First-principles data

Crystal  Symmetry  Case  Functional  Remark  Result
bare Co(0001) slab  -  tricarbonyl(2,3-dimethylbutadiene)ruthenium adsorbed, lateral cell area: 0.84 nm²  optB88-vdW//r2SCAN+rVV10  not checked against measurements  molecular adsorption energy (negative if bound) -2.42 eV
amorphous Ga2O3  -  O atom (bonded to 4 Ga at 1.86 to 2.13 Å), defect-free, quenched sample 1  LAK on r2SCAN geometries  such values missed their lab check; a learned potential made the glass  quadrupole coupling C_Q of ¹⁷O 2.89 MHz
ZnInGaO4  R3m, #160  O vacancy, ordered model, O site with 1 Zn and 3 In neighbors, q = 0  HSE06 (partly with r2SCAN force constants) + T-matrix  not checked against measurements; the real, disordered material conducts heat much less well; a lower structure may have been missed; this charge state may not be the stable one  resonant phonon-scattering frequency 1.6 THz
amorphous In-Ga-Zn oxide (In:Ga:Zn = 1:4:1)  -  O atom (bonded to 1 Ga and 3 Zn; 3.22 Å from the defect) at an O vacancy holding two H (charge +2; as one H on metal and a hydroxyl; the missing O was bonded to 1 In and 2 Ga; nearest metals Ga at 1.6 Å, Ga at 2.0 Å, In at 2.6 Å, Ga at 3.2 Å and Ga at 3.3 Å)  HSE06 on r2SCAN geometries  such values missed their lab check; a learned potential made the glass  quadrupole coupling C_Q of ¹⁷O -2.24 MHz
aqueous cleavage of the Zr-O bond of Zr(OH)3-OSi(OH)3 (a cluster model of a silicate of Zr) by acid hydrolysis with H3O⁺  -  1 M etchant, +3 explicit H2O, hydrolytic cleavage  PBE0-D3(BJ)/SMD//B3LYP-D4  this method missed its lab check; includes the metal's uptake of water; the metal may hold too few waters; forms with a further bridge, which can be much lower, were left out  Gibbs energy of the reactant complex relative to the separated reactants (25 °C) -45.7 kJ/mol; Gibbs energy of the transition state relative to the separated reactants (Zr-O breaks, 25 °C) 7.9 kJ/mol; Gibbs energy of the product complex relative to the separated reactants (25 °C) -22.0 kJ/mol
clean RuAl(110) surface  -  Cl atom (bonded to Ru of the surface) of intact adsorbed SOCl2, 1.00 nm⁻² coverage  r2SCAN ΔSCF on r2SCAN+rVV10 geometries  not checked against measurements; partly dissociated, with a bond stretched by over 18%; at best metastable, as a reacted form is lower  core-level Cl 2p3/2 binding-energy shift (relative to Cl bonded to S in gaseous SOCl2, after adding the adsorbate-free surface's work function) -3.91 eV; initial-state part of the Cl 2p3/2 shift (relative to Cl bonded to S in gaseous SOCl2, after adding the adsorbate-free surface's work function) -0.92 eV; final-state (screening) part of the Cl 2p3/2 shift (relative to Cl bonded to S in gaseous SOCl2, after adding the adsorbate-free surface's work function) -2.99 eV
t-ZrO2 (001) slab in vacuum (P42/nmc, 3 cation layers)  -  indexed with a = 3.6 Å, b = 3.6 Å, c = 5.2 Å, no adsorbates  HSE06 on r2SCAN+rVV10 geometries  this method missed its lab check; the k-mesh can miss a band edge  ionisation energy (from the bulk band edge, mean of both faces) 8.64 eV
antipolar o-ZrO2 (Pbca) with 3.12% Ca cation substitution compensated by 1.56% vacancies on the O sublattice  -  lattice-matched to the polar phase's (111) plane under +1% biaxial strain, own minimum-energy orientation, cation disorder from a single Zr31CaO63 SQS  HSE06 on r2SCAN+rVV10 geometries  not checked against measurements  highest filled level relative to the polar Pca21 film's (aligned at the anions) -0.08 eV; lowest empty level relative to the polar Pca21 film's (aligned at the anions) 0.09 eV